Crystal	Space group	System	Method	Remark	Result
otherwise H-covered 3C-SiC(001)-2×1	-	reaction NH2* → NH* + H* (decomposition of an adsorbed fragment; the group's H moves to a surface Si atom that is bonded to its site) at the two atoms of one dimer (Si-NH2 and bare Si), 1.52 nm² cell	transition-state theory on RPBE//r²SCAN+rVV10	r2SCAN+rVV10 missed its lab check on barriers; the reference surface relaxed to a lower form	log10 of the rate constant of crossing the barrier in s⁻¹ (1100 °C) 5.7; log10 of the rate constant of crossing the barrier in s⁻¹ (1350 °C) 7.0; log10 of the rate constant of crossing the barrier in s⁻¹ (1600 °C) 7.9
clean adatom-covered Si(111)-(2×2) surface	-	reaction PH2C(CH3)3(g) → PHC(CH3)3* + H* (dissociative adsorption; PHC(CH3)3 goes to the Si rest atom and H to the Si adatom) at an adatom and the nearest rest atom (bare Si and bare Si), 1.54 nm² cell	HSE06-D3(BJ)//r²SCAN+rVV10	r2SCAN+rVV10 missed its lab check on barriers; the path was followed in a higher electronic state	transition-state energy (relative to the separated reactants) -1.09 eV; reverse barrier 1.26 eV
Ca-doped polar orthorhombic (Pca2_1) Hf₀.₅Zr₀.₅O₂ with Ca on 3.12% of cation sites, compensating vacancies on 1.56% and uncompensated vacancies on 1.56% of the O sites	-	stress-free, one quasi-random Zr16Hf15CaO62 cell, single domain, axis 1 the long one and 3 along the polarization as counted from fluorite	r²SCAN	not checked against measurements	elastic constant C11 349 GPa; elastic constant C22 392 GPa; elastic constant C33 387 GPa; elastic constant C23 131 GPa; elastic constant C13 109 GPa; elastic constant C12 139 GPa
a shorted capacitor of wurtzite Al0.67Sc0.33N (0001) between Mo(110) electrodes	-	8 cation planes thick, ordered alloy with zigzag chains of the rarer cation, at -1% biaxial strain, bcc Mo strained to fit the film, abrupt single-domain model, planes counted from the interface that the polarization points away from	r²SCAN+rVV10	not checked against measurements; the electrode is strained by up to 5.3%	density of states at the Fermi level in cation plane 7 0.010 per eV per cation; density of states at the Fermi level in cation plane 8 0.055 per eV per cation
cubic BN (F-43m) with Se on 3.12% of the N sites (2.7×10²¹ cm⁻³)	-	periodic array of neutral dopants, at the undoped r2SCAN lattice, no spin-orbit coupling	LAK on r²SCAN geometries	not checked against measurements	shift on doping of the lowest level into which the valence band edge splits -1.245 eV; spectral weight of the lowest level into which the valence band edge splits 9 %; shift on doping of the second-lowest level into which the valence band edge splits 0.163 eV; spectral weight of the second-lowest level into which the valence band edge splits 89 %
stibnite antimony trisulfide	Pnma	Mo interstitial, in the growth that favours it most, with chemical potentials relative to the elements of -1.92 eV for Mo	r²SCAN+rVV10 with HSE06 band edges	a lower state may be missing; not checked against measurements	formation energy with Fermi level at valence band top (charge -2) 6.03 eV; formation energy with Fermi level at valence band top (charge -3) 7.52 eV; formation energy with Fermi level at valence band top (charge -4) 9.27 eV; formation energy with Fermi level in mid gap 2.50 eV
gaseous SiMe	-	name: methylsilicon	binary-encounter-Bethe (BEB) theory on G0W0 levels//ωB97X-D3(BJ)	not checked against measurements	total electron-impact ionization cross section at 50 eV 7.61 Å²; total electron-impact ionization cross section at 70 eV 7.52 Å²; total electron-impact ionization cross section at 100 eV 6.91 Å²; total electron-impact ionization cross section at 200 eV 5.07 Å²; total electron-impact ionization cross section at 500 eV 2.81 Å²; total electron-impact ionization cross section at 1000 eV 1.66 Å²
hydroxylated monoclinic ZrO2(-111), with 4.5 bridging OH per nm²	-	C atom (bonded to 2 F and C, and to O of the surface) of intact adsorbed hexafluorobutadiene, coverage 0.75 per nm²	HSE06 ΔSCF on r²SCAN+rVV10 geometries	not checked against measurements	core-level C 1s binding-energy shift (relative to C bonded to 2 F and C in gaseous C4F6) -0.40 eV
V_OH defect (one H inside an O vacancy) in a-In-Si-Zn-O with In:Si:Zn = 3:1:2	-	mean over sites, Fermi level at the conduction band minimum, against ½O2 and ½H2	HSE06 (relaxed in HSE06)	a learned potential made the glass; not checked against measurements; some of its traps are shallow in r2SCAN, and may ionise in a larger cell; at some sites another trap is over 1 eV lower	formation energy (charge -1) 4.16 eV
amorphous InGaZnO₄ with a low mass density of 5.24 g cm⁻³	-	O atom (bonded to 3 In and 1 Ga; to 3 In without the defect; 2.98 Å from the defect) at an O vacancy holding one H (charge -1; as H on metal; the missing O was bonded to 2 In and 1 Zn; nearest metals In at 1.5 Å, In at 1.8 Å, Zn at 2.1 Å, Ga at 3.3 Å and Zn at 3.5 Å)	LAK on r²SCAN geometries	such values missed their lab check; a learned potential made the glass; it may ionize in a larger cell; metals trap two of the electrons, and in HSE06 such forms are almost never as stable as charge +1	quadrupole coupling C_Q of ¹⁷O 1.55 MHz
C on N's site with added H near the interface of Si3N4 on the polar faces of GaN	-	1.4 Å into the GaN from interface 1, the Ga face, (0001), of GaN against Si3N4	HISS	one site in one model; shallow levels aren't counted; its depth differs with its charge	stable charge across the gap of GaN 0.00 e
In-Zn-O in the amorphous phase (In:Zn at. ratio 1:1)	-	Zn atom (with a share of the trapped electrons; neighbours O at 1.86, 1.99 and 2.01 Å; nearest metal In at 2.66 Å; 5.62 Å from the defect) at interstitial H (charge -1; as a hydroxyl; nearest metals In at 2.5 Å, In at 2.7 Å, In at 2.8 Å, In at 2.8 Å and In at 3.1 Å)	r²SCAN	not checked against measurements; a learned potential made the glass; it may ionize in a larger cell; metals trap two of the electrons, and in HSE06 such forms are almost never as stable as charge +1; without the cell's charged background, about 0.2 eV higher per unit of positive charge; with the core hole its sign may differ	initial-state Zn 1s binding-energy shift (relative to its element's mean in the defect-free film) 0.72 eV; initial-state Zn 1s binding-energy shift (relative to the same atom without the defect) 0.62 eV
Co(CO)₃(NO) on Si-terminated CoSi₂(111) with 5.4 preadsorbed CH₃ per nm²	-	1.12 nm² cell	r²SCAN+rVV10//rev-vdW-DF2	the same calculation in rev-vdW-DF2 missed its lab check on clean surfaces; the surface itself rearranges; it binds differently on the clean surface	change in adsorption energy from the clean surface (positive if weaker) -0.68 eV
CH₂CH(O)CCH + O → CHCCH(CH)O + OH reaction with all species adsorbed on Ir(100)	-	-	rev-vdW-DF2	this method missed its lab check	activation barrier from the separately adsorbed reactants 1.01 eV
reaction Sc(cyclo[C(CH2)CHCHCHCH])* → Sc* + cyclo[C(CH2)CHCHCHCH]* on Sc/Si-terminated ScSi(010) (axes c < a < b)	-	-	r²SCAN+rVV10//rev-vdW-DF2	this method puts whole depositions too far uphill	reaction energy (each species adsorbed separately) 1.26 eV
AlInSe₂Te monolayer of the α-In₂Se₃ structure type, stacked Se-Al-Te-In-Se upward from the bottom	-	the polar form is the one with its fourfold metal below, in a form with the polarity reversed, on its own relaxed lattice	r²SCAN	not checked against measurements	energy relative to the polar form -30.00 meV per 5-atom cell